PBE predicts that a nanosheet of HfSeTe (+4.8% biaxial strain in its plane) (remark: doubtful) has an electron affinity of 4.62 eV.